First-principles data

Q: What does r2SCAN+rVV10 give for the reaction Ta-N + HBr → Ta-Br + H-N of one molecule with one Ta-N bond in non-crystalline Ta$_3$N$_5$ (at one 2.04 Å bond picked as typical, with the attacked Ta bonded to 5 N, and the leaving N to 4 Ta at angles of 97°, 98° and 140° to the bond, before the molecule comes) (remark: a learned potential made the glass)?
A: The partial charge of the attacked tantalum from Bader analysis is 2.53 e and the Bader effective charge of the departing N atom is -1.60 e.

Q: What does r2SCAN+rVV10 give for the reaction Ta-O + H2S → Ta-SH + H-O of one molecule with one Ta-O bond in non-crystalline Ta$_2$O$_5$ (at one 1.9 Å bond picked as typical, with the attacked Ta bonded to 6 O, and the leaving O to 2 Ta at an angle of 141° to the bond, at the transition state) (remark: a learned potential made the glass; other bonds change too; the attacked bond doesn't fully break)?
A: The partial charge of the attacked tantalum from Bader analysis is 2.87 e, the Bader effective charge of the departing O atom is -1.19 e, the Bader charge of the molecule-derived S is -0.41 e and the AIM charge on the hydrogen atom being transferred is 0.37 e.